{"formula": "Zn2Li2AsP", "sg": "P-4m2", "xc": "PBEsol", "energy relative to the composition-weighted average of LiZnP and LiZnAs in their F-43m forms [meV per atom]": 4.631}